| formula | space group | system | theory | remark | result |
|---|---|---|---|---|---|
| Fe3CoB4 | Pm, No. 6 | - | r2SCAN+DMFT at 600 K with a fixed double counting, paramagnetic, with an assumed rate for phonons | - | DMFT resistivity at 600 K 134 μΩ-cm |
| Ti2MnFe3 | P63/mmc, No. 194 | - | r2SCAN+DMFT at 600 K with a fixed double counting, paramagnetic, with an assumed rate for phonons | - | DMFT resistivity at 600 K 93 μΩ-cm |
| CoPd5 | Cmmm | - | r2SCAN+DMFT at 600 K with a fixed double counting, paramagnetic, with an assumed rate for phonons | - | DMFT resistivity at 600 K 39 μΩ-cm; thermoelectric power calculated within DMFT at 600 K -8.3 μV K⁻¹ |
| CrMnB2 | Amm2, No. 38 | - | r2SCAN+DMFT at 600 K with a fixed double counting, paramagnetic, with an assumed rate for phonons | - | DMFT resistivity at 600 K 62 μΩ-cm |
| ScMn6Sn6 | P6/mmm | - | r2SCAN+DMFT at 600 K with a fixed double counting, paramagnetic, with an assumed rate for phonons | - | DMFT resistivity at 600 K 227 μΩ-cm; thermoelectric power calculated within DMFT at 600 K -3.5 μV K⁻¹ |
| TcCo2In4 | P4/mmm, No. 123 | - | r2SCAN+DMFT at 600 K with a fixed double counting, paramagnetic, with an assumed rate for phonons | with mostly assumed scattering | DMFT resistivity at 600 K 58 μΩ-cm |
| Ti2Mn3Ge | P63/mmc, No. 194 | - | r2SCAN+DMFT at 600 K with a fixed double counting, paramagnetic, with an assumed rate for phonons | - | DMFT resistivity at 600 K 97 μΩ-cm |
| Dy5Co2Au | I4/mcm, No. 140 | - | r2SCAN+DMFT at 600 K with a fixed double counting, paramagnetic, with an assumed rate for phonons | with mostly assumed scattering | DMFT resistivity at 600 K 106 μΩ-cm; thermoelectric power calculated within DMFT at 600 K 2.2 μV K⁻¹ |
| Fe2CoAl | Pmmm, No. 47 | double counting: fixed, bands: r2scan, kelvin: 600 | r2SCAN+DMFT at 600 K with a fixed double counting, paramagnetic, with an assumed rate for phonons | - | DMFT resistivity at 600 K 129.9 μΩ-cm; Seebeck coefficient S of the paramagnetic phase at T = 600 K from DMFT -2 μV K⁻¹ |
| Mn3GaC | Pm-3m | - | r2SCAN+DMFT at 600 K with a fixed double counting, paramagnetic, with an assumed rate for phonons | - | DMFT resistivity at 600 K 195 μΩ-cm; thermoelectric power calculated within DMFT at 600 K 3.6 μV K⁻¹ |
| V7Co | Im-3m, No. 229 | - | r2SCAN+DMFT at 600 K with a fixed double counting, paramagnetic, with an assumed rate for phonons | with mostly assumed scattering | DMFT resistivity at 600 K 26 μΩ-cm; thermoelectric power calculated within DMFT at 600 K -7.2 μV K⁻¹ |
| Ti4MoCo3 | P4/mmm, No. 123 | double counting: fixed, bands: r2scan, kelvin: 600 | r2SCAN+DMFT at 600 K with a fixed double counting, paramagnetic, with an assumed rate for phonons | with mostly assumed scattering | DMFT resistivity at 600 K 56 μΩ-cm; thermoelectric power calculated within DMFT at 600 K -7 μV K⁻¹ |
| Mn6AlGe | P4/mmm | - | r2SCAN+DMFT at 600 K with a fixed double counting, paramagnetic, with an assumed rate for phonons | - | DMFT resistivity at 600 K 182 μΩ-cm; Seebeck coefficient S of the paramagnetic phase at T = 600 K from DMFT 4 μV K⁻¹ |
| tetragonal Ruddlesden–Popper La4310 | - | - | r2SCAN+DMFT at 600 K, paramagnetic, with an assumed rate for phonons | - | DMFT resistivity at 600 K 426 μΩ-cm; thermoelectric power calculated within DMFT at 600 K -16.9 μV K⁻¹ |
| Mn8Ge | Fmmm, No. 69 | - | r2SCAN+DMFT at 600 K with a fixed double counting, paramagnetic, with an assumed rate for phonons | - | DMFT resistivity at 600 K 156 μΩ-cm; Seebeck coefficient S of the paramagnetic phase at T = 600 K from DMFT -1 μV K⁻¹ |
| Mn3CoB4 | Pm | - | r2SCAN+DMFT at 600 K with a fixed double counting, paramagnetic, with an assumed rate for phonons | - | DMFT resistivity at 600 K 103 μΩ-cm |
| CaCo2Ga3 | Cmcm, No. 63 | - | r2SCAN+DMFT at 600 K with a fixed double counting, paramagnetic, with an assumed rate for phonons | with mostly assumed scattering | DMFT resistivity at 600 K 77 μΩ-cm |
| HfFeAl | Cmcm, No. 63 | double counting: fixed, bands: r2scan, kelvin: 600 | r2SCAN+DMFT at 600 K with a fixed double counting, paramagnetic, with an assumed rate for phonons | - | DMFT resistivity at 600 K 99 μΩ-cm |
| MnAl2Si | P63/mmc | - | r2SCAN+DMFT at 600 K with a fixed double counting, paramagnetic, with an assumed rate for phonons | with mostly assumed scattering | DMFT resistivity at 600 K 53 μΩ-cm; thermoelectric power calculated within DMFT at 600 K -19.6 μV K⁻¹ |
| HoFe4Ge2 | P42/mnm | - | r2SCAN+DMFT at 600 K with a fixed double counting, paramagnetic, with an assumed rate for phonons | - | DMFT resistivity at 600 K 170 μΩ-cm |
| Co2CuGe2 | Pmma, No. 51 | - | r2SCAN+DMFT at 600 K with a fixed double counting, paramagnetic, with an assumed rate for phonons | with mostly assumed scattering | DMFT resistivity at 600 K 40.8 μΩ-cm; Seebeck coefficient S of the paramagnetic phase at T = 600 K from DMFT -23 μV K⁻¹ |
| Fe4CoB2P | I4/mcm, No. 140 | - | r2SCAN+DMFT at 600 K with a fixed double counting, paramagnetic, with an assumed rate for phonons | - | DMFT resistivity at 600 K 113 μΩ-cm |
| YTi2Fe9 | R-3m, No. 166 | - | r2SCAN+DMFT at 600 K with a fixed double counting, paramagnetic, with an assumed rate for phonons | - | DMFT resistivity at 600 K 96 μΩ-cm |
| VCo4Zn3 | P4/mmm, No. 123 | double counting: fixed, bands: r2scan, kelvin: 600 | r2SCAN+DMFT at 600 K with a fixed double counting, paramagnetic, with an assumed rate for phonons | with mostly assumed scattering | DMFT resistivity at 600 K 70 μΩ-cm; Seebeck coefficient S of the paramagnetic phase at T = 600 K from DMFT 3 μV K⁻¹ |